r2SCAN+rVV10 predicts that the (01-15) surface of UN [R-3m] has a surface energy of 2.15 J/m².
r2SCAN+rVV10 predicts that the (011) facet of triclinic Cs12Zn5GeSe12 [P1] (remark: perhaps lowered by a distortion) has a surface energy of 0.30 J/m².
r²SCAN gives the (131) surface of YNi4Si [Cmmm] (no spin) a surface energy of 1.99 J/m².
r²SCAN predicts that the (103) facet of orthorhombic NaHf2N3 [Fddd] has a surface energy of 1.20 J/m².
r²SCAN gives the (01-12) facet of rhombohedral Mg3Sn3O6N2 [R-3m] (remark: may be polar) a surface energy of 1.88 J/m².
r2SCAN+rVV10 predicts that the (001) facet of tetragonal NaTiSiSb [P4/nmm] has a surface energy of 0.25 J/m².
r2SCAN+rVV10 predicts that the (011) facet of monoclinic Sc6Cu2O [P2_1/c] has a surface energy of 1.74 J/m².
r²SCAN predicts that the (110) surface of MnGa3Nb11MoO36 [P1] has a surface energy of 0.73 J/m².
r²SCAN gives the (110) facet of monoclinic Cd11Zn4AlPTe15 [Cm] a surface energy of 0.31 J/m².
r²SCAN gives the (-211) facet of triclinic La5Al3Ti3O18 [P-1] a surface energy of 1.32 J/m².
r2SCAN+rVV10 predicts that the (132) facet of monoclinic K2Ba6Ge4Te5 [C2] (remark: perhaps lowered by a distortion) has a surface energy of 0.46 J/m².
r²SCAN predicts that the (1-10) facet of triclinic Sr16Bi7PdPtSc7O48 [P-1] (remark: may be polar) has a surface energy of 1.29 J/m².
r²SCAN predicts that the (021) facet of orthorhombic La3CSb [Cmmm] has a surface energy of 0.68 J/m².
r²SCAN gives the (100) surface of L12 Cu3Al [Pm-3m] a surface energy of 1.77 J/m².
r²SCAN gives the (001) facet of orthorhombic Li2SrBr4 [Imma] a surface energy of 0.19 J/m².
GGA-PBEsol predicts that the (201) surface of ε-FeSi [P213] (no spin) has a surface energy of 2.99 J/m².
r²SCAN predicts that the (02-21) facet of kagome Fe3Sn2 (remark: perhaps lowered by a distortion) has a surface energy of 1.15 J/m².
r²SCAN gives the (10-10) facet of rhombohedral Zr3Ir4 [R-3] a surface energy of 1.96 J/m².
r²SCAN predicts that the (110) facet of orthorhombic NdOsB4 [Pbam] has a surface energy of 2.49 J/m².
r²SCAN gives the (011) facet of orthorhombic TiO(SO4) [Pnma] a surface energy of 0.45 J/m².
r²SCAN predicts that the (100) surface of ScZrOs2 [Fm-3m] has a surface energy of 2.81 J/m².
r2SCAN+rVV10 predicts that the (010) facet of triclinic Hg10GeTcSe4S8 [P1] has a surface energy of 0.20 J/m².
r²SCAN predicts that the (010) facet of triclinic Mn4Rh6O19 [P-1] has a surface energy of 1.61 J/m².
r²SCAN predicts that the (0001) facet of hexagonal Hf5Ge3 [P6_3/mcm] has a surface energy of 1.89 J/m².
r2SCAN+rVV10 predicts that the (11-22) facet of hexagonal AuHg2 [P6_3/mmc] (remark: perhaps lowered by a distortion) has a surface energy of 0.48 J/m².
r²SCAN gives the (10-17) facet of LiNbO3-type ZnGeO3 [R3c] a surface energy of 1.33 J/m².
r2SCAN+rVV10 predicts that the (0001) facet of η-TiNi3 [P6_3/mmc] (no spin) has a surface energy of 2.76 J/m².
r²SCAN predicts that the (0001) facet of trigonal Cs2B3ON3 [P321] has a surface energy of 0.03 J/m².
r²SCAN gives the (101) facet of monoclinic La2MnTaO6 [P2_1/c] a surface energy of 0.84 J/m².
r²SCAN gives the (11-20) facet of rhombohedral Mg17V6O32 [R-3m] (remark: may be polar) a surface energy of 1.59 J/m².
r²SCAN predicts that the (112) facet of monoclinic Ta35MoN18 [Cm] has a surface energy of 3.08 J/m².
r2SCAN+rVV10 predicts that the (10-13) surface of Sc5ZrN4 [P-3m1] has a surface energy of 1.65 J/m².